Simulation summary

Task: estimate the G0W0@ωB97X-D3(BJ)//ωB97X-D3(BJ) result for gaseous SbCl3(OH2) (name: aquatrichloroantimony).
Answer: binding energy of occupied level 1 (counted from the highest, with levels of like energy grouped) 10.4 eV

Q: What does G0W0@ωB97X-D3(BJ)//ωB97X-D3(BJ) give for gaseous GeMe3(NEt2) (name: (diethylamino)trimethylgermane)?
A: The binding energy of occupied level 1 (counted from the highest, with levels of like energy grouped) is 7.9 eV, the binding energy of occupied level 2 (counted from the highest, with levels of like energy grouped) is 10.6 eV, the binding energy of occupied level 3 (counted from the highest, with levels of like energy grouped) is 10.9 eV, the binding energy of occupied level 4 (counted from the highest, with levels of like energy grouped) is 12.1 eV, the binding energy of occupied level 5 (counted from the highest, with levels of like energy grouped) is 12.6 eV and the binding energy of occupied level 6 (counted from the highest, with levels of like energy grouped) is 12.9 eV.

Task: estimate the G0W0@ωB97X-D3(BJ)//ωB97X-D3(BJ) result for gaseous NbF2Cl2 (name: dichlorodifluoroniobium) (remark: not checked against measurements).
Answer: binding energy of occupied level 1 (counted from the highest, with levels of like energy grouped) 8.5 eV, binding energy of occupied level 2 (counted from the highest, with levels of like energy grouped) 12.1 eV, binding energy of occupied level 3 (counted from the highest, with levels of like energy grouped) 12.5 eV, binding energy of occupied level 4 (counted from the highest, with levels of like energy grouped) 12.5 eV, binding energy of occupied level 5 (counted from the highest, with levels of like energy grouped) 12.9 eV and binding energy of occupied level 6 (counted from the highest, with levels of like energy grouped) 13.3 eV

Q: What does G0W0@ωB97X-D3(BJ)//ωB97X-D3(BJ) give for gaseous C2F5CH=CH2 (name: 3,3,4,4,4-pentafluoro-1-butene)?
A: The binding energy of occupied level 1 (counted from the highest, with levels of like energy grouped) is 11.4 eV, the binding energy of occupied level 2 (counted from the highest, with levels of like energy grouped) is 13.2 eV, the binding energy of occupied level 3 (counted from the highest, with levels of like energy grouped) is 14.6 eV, the binding energy of occupied level 4 (counted from the highest, with levels of like energy grouped) is 15.5 eV, the binding energy of occupied level 5 (counted from the highest, with levels of like energy grouped) is 15.6 eV and the binding energy of occupied level 6 (counted from the highest, with levels of like energy grouped) is 15.8 eV.

Task: estimate the G0W0@ωB97X-D3(BJ)//ωB97X-D3(BJ) result for gaseous LaCl2(NHtBu) (name: (tert-butylamido)dichlorolanthanum) (remark: not checked against measurements).
Answer: binding energy of occupied level 1 (counted from the highest, with levels of like energy grouped) 8.8 eV, binding energy of occupied level 2 (counted from the highest, with levels of like energy grouped) 10.5 eV, binding energy of occupied level 3 (counted from the highest, with levels of like energy grouped) 10.8 eV, binding energy of occupied level 4 (counted from the highest, with levels of like energy grouped) 11.1 eV, binding energy of occupied level 5 (counted from the highest, with levels of like energy grouped) 11.2 eV and binding energy of occupied level 6 (counted from the highest, with levels of like energy grouped) 11.3 eV

Task: estimate the G0W0@ωB97X-D3(BJ)//ωB97X-D3(BJ) result for gaseous VCl3(NHMe) (name: trichloro(methylamido)vanadium) (remark: not checked against measurements).
Answer: binding energy of occupied level 1 (counted from the highest, with levels of like energy grouped) 9.4 eV, binding energy of occupied level 2 (counted from the highest, with levels of like energy grouped) 10.3 eV, binding energy of occupied level 3 (counted from the highest, with levels of like energy grouped) 10.5 eV, binding energy of occupied level 4 (counted from the highest, with levels of like energy grouped) 11.3 eV, binding energy of occupied level 5 (counted from the highest, with levels of like energy grouped) 11.8 eV and binding energy of occupied level 6 (counted from the highest, with levels of like energy grouped) 12.1 eV

Task: estimate the G0W0@ωB97X-D3(BJ)//ωB97X-D3(BJ) result for gaseous ZnMe(NiPr2) (name: (diisopropylamido)(methyl)zinc).
Answer: binding energy of occupied level 1 (counted from the highest, with levels of like energy grouped) 7.5 eV

Q: What does G0W0@ωB97X-D3(BJ)//ωB97X-D3(BJ) give for gaseous NC4H8 (name: the neutral radical of the pyrrolidino ligand) (remark: not checked against measurements)?
A: The binding energy of occupied level 1 (counted from the highest, with levels of like energy grouped) is 9.4 eV, the binding energy of occupied level 2 (counted from the highest, with levels of like energy grouped) is 9.8 eV, the binding energy of occupied level 3 (counted from the highest, with levels of like energy grouped) is 10.4 eV, the binding energy of occupied level 4 (counted from the highest, with levels of like energy grouped) is 12.2 eV, the binding energy of occupied level 5 (counted from the highest, with levels of like energy grouped) is 12.5 eV and the binding energy of occupied level 6 (counted from the highest, with levels of like energy grouped) is 13.3 eV.

Task: estimate the G0W0@ωB97X-D3(BJ)//ωB97X-D3(BJ) result for gaseous BF3(NH3) (name: amminetrifluoroboron).
Answer: binding energy of occupied level 1 (counted from the highest, with levels of like energy grouped) 13.8 eV, binding energy of occupied level 2 (counted from the highest, with levels of like energy grouped) 13.9 eV, binding energy of occupied level 3 (counted from the highest, with levels of like energy grouped) 14.4 eV, binding energy of occupied level 4 (counted from the highest, with levels of like energy grouped) 15.1 eV, binding energy of occupied level 5 (counted from the highest, with levels of like energy grouped) 17.5 eV and binding energy of occupied level 6 (counted from the highest, with levels of like energy grouped) 17.8 eV

Task: estimate the G0W0@ωB97X-D3(BJ)//ωB97X-D3(BJ) result for gaseous SiH2(thf) (name: dihydrido(tetrahydrofuran)silicon).
Answer: binding energy of occupied level 1 (counted from the highest, with levels of like energy grouped) 7.5 eV, binding energy of occupied level 2 (counted from the highest, with levels of like energy grouped) 10.5 eV, binding energy of occupied level 3 (counted from the highest, with levels of like energy grouped) 11.8 eV, binding energy of occupied level 4 (counted from the highest, with levels of like energy grouped) 13.1 eV, binding energy of occupied level 5 (counted from the highest, with levels of like energy grouped) 13.2 eV and binding energy of occupied level 6 (counted from the highest, with levels of like energy grouped) 13.6 eV

Task: estimate the G0W0@ωB97X-D3(BJ)//ωB97X-D3(BJ) result for gaseous AlMe2Et (name: ethyldimethylaluminium).
Answer: binding energy of occupied level 1 (counted from the highest, with levels of like energy grouped) 9.6 eV

Task: estimate the G0W0@ωB97X-D3(BJ)//ωB97X-D3(BJ) result for gaseous MoF6 (name: molybdenum hexafluoride) (remark: not checked against measurements).
Answer: binding energy of occupied level 1 (counted from the highest, with levels of like energy grouped) 15.5 eV, binding energy of occupied level 2 (counted from the highest, with levels of like energy grouped) 16.2 eV, binding energy of occupied level 3 (counted from the highest, with levels of like energy grouped) 16.9 eV, binding energy of occupied level 4 (counted from the highest, with levels of like energy grouped) 18.0 eV, binding energy of occupied level 5 (counted from the highest, with levels of like energy grouped) 18.8 eV and binding energy of occupied level 6 (counted from the highest, with levels of like energy grouped) 19.7 eV

Q: What does G0W0@ωB97X-D3(BJ)//ωB97X-D3(BJ) give for gaseous Y(OH)3 (name: trihydroxoyttrium) (remark: not checked against measurements)?
A: The binding energy of occupied level 1 (counted from the highest, with levels of like energy grouped) is 10.7 eV, the binding energy of occupied level 2 (counted from the highest, with levels of like energy grouped) is 11.1 eV, the binding energy of occupied level 3 (counted from the highest, with levels of like energy grouped) is 15.2 eV, the binding energy of occupied level 4 (counted from the highest, with levels of like energy grouped) is 15.9 eV, the binding energy of occupied level 5 (counted from the highest, with levels of like energy grouped) is 28.5 eV and the binding energy of occupied level 6 (counted from the highest, with levels of like energy grouped) is 29.3 eV.

Q: What does G0W0@ωB97X-D3(BJ)//ωB97X-D3(BJ) give for gaseous CrF3 (name: chromium trifluoride) (remark: not checked against measurements)?
A: The binding energy of occupied level 1 (counted from the highest, with levels of like energy grouped) is 11.8 eV, the binding energy of occupied level 2 (counted from the highest, with levels of like energy grouped) is 12.0 eV, the binding energy of occupied level 3 (counted from the highest, with levels of like energy grouped) is 15.0 eV, the binding energy of occupied level 4 (counted from the highest, with levels of like energy grouped) is 15.6 eV, the binding energy of occupied level 5 (counted from the highest, with levels of like energy grouped) is 15.8 eV and the binding energy of occupied level 6 (counted from the highest, with levels of like energy grouped) is 16.5 eV.

Q: What does G0W0@ωB97X-D3(BJ)//ωB97X-D3(BJ) give for gaseous Ti(OH) (name: hydroxotitanium) (remark: not checked against measurements; a ground state's spin is unsure)?
A: The binding energy of occupied level 1 (counted from the highest, with levels of like energy grouped) is 6.6 eV, the binding energy of occupied level 2 (counted from the highest, with levels of like energy grouped) is 7.1 eV, the binding energy of occupied level 3 (counted from the highest, with levels of like energy grouped) is 7.3 eV, the binding energy of occupied level 4 (counted from the highest, with levels of like energy grouped) is 11.1 eV, the binding energy of occupied level 5 (counted from the highest, with levels of like energy grouped) is 11.3 eV and the binding energy of occupied level 6 (counted from the highest, with levels of like energy grouped) is 15.7 eV.

Task: estimate the G0W0@ωB97X-D3(BJ)//ωB97X-D3(BJ) result for gaseous AlH2 (name: aluminium dihydride) (remark: not checked against measurements).
Answer: binding energy of occupied level 1 (counted from the highest, with levels of like energy grouped) 8.1 eV, binding energy of occupied level 2 (counted from the highest, with levels of like energy grouped) 11.2 eV, binding energy of occupied level 3 (counted from the highest, with levels of like energy grouped) 11.6 eV, binding energy of occupied level 4 (counted from the highest, with levels of like energy grouped) 13.9 eV and binding energy of occupied level 5 (counted from the highest, with levels of like energy grouped) 14.6 eV